First-principles data

(11$\bar{2}$0) β-nickel(II) sulfide surface, 4.7 Å thick by PBEsol -> density of states within about 0.2 eV of the Fermi level 0.818 states/eV per atom
(001) C$_2$TcU surface in Pnma, #62, 11.0 Å thick by PBEsol -> density of states within about 0.2 eV of the Fermi level 1.381 states/eV per atom
sodium calcium pyrophosphate in P$\bar{1}$, #2, antimony atom occupying a phosphorus lattice site (SbP) (site 2 of 2), 1/8 substitution by PBEsol (remark: doubtful: the cell isn't fully relaxed) -> theoretical widest gap near the Fermi level 3.582 eV, theoretical gap between filled and empty levels 3.582 eV
RhCu4Ag4 in I4/mmm by r2SCAN -> density of states within about 0.4 eV of the Fermi level 0.415 states/eV per atom, energy of mixing from RhCu8 and RhAg8 in the I4/mmm structure 113.5 meV/atom
Ag5SnSe6 in C2/m, neutral Se-on-Ag antisite (site 3 of 3), 36-atom cell, from the pure elements by BLYP (remark: doubtful: it includes the strain energy of another functional's geometry) -> formation energy 0.82 eV
Pd6InSb in P-6m2, neutral N interstitial, 24-atom cell by rev-vdW-DF2 -> density of states within about 0.4 eV of the Fermi level 0.449 states/eV per atom
Sr2As in I4/mmm, (100) surface, 4.8 Å film by r2SCAN+D4 -> surface energy 0.34 J/m²
(100) PScSr surface in P4/nmm, #129, 10.4 Å thick by r2SCAN -> surface energy 0.85 J/m²
BrI$_2$NbO in C2, #5, neutral missing oxygen atom (VO), supercell size: 30 atoms, reference: pure elements by rVV10 (remark: doubtful: the cell isn't fully relaxed) -> formation energy 5.14 eV
Au$_{12}$InPd$_3$ in P4/mmm, #123, neutral missing palladium atom (VPd) (site 1 of 2), supercell size: 32 atoms, reference: pure elements by HSE06 (remark: doubtful: it includes the strain energy of another functional's geometry) -> formation energy 1.03 eV
Ag$_2$BaGeS$_4$ in I222, #23 by PBEsol+D3(BJ) -> theoretical smallest direct gap 0.986 eV
Ba$_2$PdPt$_3$Zn$_4$ in P$\bar{4}$m2, #115, neutral zinc-on-platinum antisite (ZnPt) (4-fold site), simulation box of 30 atoms by r2SCAN -> density of states within about 0.4 eV of the Fermi level 0.343 states/eV per atom
ScHf2NiCu2Al3 in Amm2, (010) surface, 5.6 Å film by PBEsol -> work function 3.59 eV
ordered Hf$_{0.5}$Ti$_{0.5}$Mn$_2$ in F$\bar{4}$3m, #216, neutral manganese-on-hafnium antisite (MnHf), supercell size: 24 atoms, reference: pure elements by PET-OMat-S (machine-learned potential) -> formation energy 1.18 eV
(100) Al$_2$B$_2$Fe$_3$ surface in Cmmm, #65, 5.8 Å thick by r2SCAN -> density of states within about 0.2 eV of the Fermi level 0.439 states/eV per atom, spin polarisation near the Fermi level -29.86 %, largest spin moment on one atom 2.915 μB
Co$_2$Sc$_7$Se$_2$ in Imm2, #44, vanadium atom occupying a scandium lattice site (next to 3 Se), 1/21 substitution by HSE06 (remark: doubtful: it includes the strain energy of another functional's geometry) -> substitution energy -1.01 eV
(010) tantalum dioxide surface in P2$_1$/c, #14, 4.8 Å thick by r2SCAN+D3(BJ)-ATM -> electron affinity 4.22 eV
In$_3$NSb$_2$ in I$\bar{4}$m2, #119, neutral missing nitrogen atom (VN), simulation box of 30 atoms by PBEsol -> density of states within about 0.4 eV of the Fermi level 0.302 states/eV per atom
AlGa$_2$LaMg in I$\bar{4}$m2, #119, neutral magnesium-on-gallium antisite (MgGa), supercell size: 25 atoms, reference: pure elements by PET-MAD-S 1.6 (machine-learned potential) -> formation energy 1.28 eV
(010) Cr$_5$MnRh$_6$ surface in Cmmm, #65, 5.6 Å thick by PBEsol+DMFT (remark: not the ground state) -> largest lasting moment of a d shell in the paramagnet 4.200 μB, largest instantaneous moment of a d shell 4.314 μB
ordered HgS$_{0.25}$Se$_{0.75}$ in Pmn2$_1$, #31, tellurium atom occupying a selenium lattice site (TeSe) (site 2 of 2), 1/12 substitution by HSE06 (remark: doubtful: the k-mesh, or the interpolation on it, may be too coarse) -> theoretical widest gap near the Fermi level 0.270 eV
Ir$_5$Ta in Cmmm, #65 by r2SCAN+SOC -> density of states within about 0.4 eV of the Fermi level 0.639 states/eV per atom
(11$\bar{2}$0) Al$_4$Cu$_3$ surface in R3m, #160, 5.5 Å thick by PBEsol (remark: doubtful: the cells may differ in a second way, such as a distortion that only some of them made, so their differences needn't come from the stated change) -> density of states within about 0.2 eV of the Fermi level 0.441 states/eV per atom
AuIn$_4$Ni in P4/mmm, #123 by r2SCAN+rVV10 -> density of states within about 0.2 eV of the Fermi level 0.344 states/eV per atom